Simulation summary

HfZn12 (I4/mmm); DFT (r2SCAN); states at Fermi level with spin-orbit coupling 0.24 per eV per atom; cohesive energy with spin-orbit coupling 1.93 eV/atom